{"formula": "Li4RhOsO6", "sg": "C2", "case": "189Os Mössbauer resonance", "xc": "r2SCAN", "isomer shift δ at the Os site referred to the iridium-189 source [mm/s]": -0.12}
{"formula": "AuS2Br", "sg": "C2221", "xc": "r2SCAN+rVV10 shifted to the HSE06 gap", "RI at 589 nm (along a)": 6.28, "index of refraction along b at a wavelength of 589 nm": 3.46, "refractive index nc at 589 nm": 3.21}